Calculated properties

[r2SCAN meta-GGA] TmZnIn [P63mc] (remark: 4f moments left out): net magnetic moment μ = 0.00 Bohr magnetons per atom
[r2SCAN ΔSCF with a full core hole] Si–NH–Si dimer terminated by Br (left) and F (right): Si 2p chemical shift for the right-hand atom = 1.41 eV
[r2SCAN meta-GGA] BaErO2F [Pnma]: formation energy per atom = -3.69 eV per atom
[PET-MAD (on structures that it relaxed, not DFT)] La3Cu4Ge4 [Immm], (114)-oriented surface: energy barrier for dissociating gaseous H2 on the surface from a machine learning force field (MLFF), with structures optimised by the same model = 0.00 eV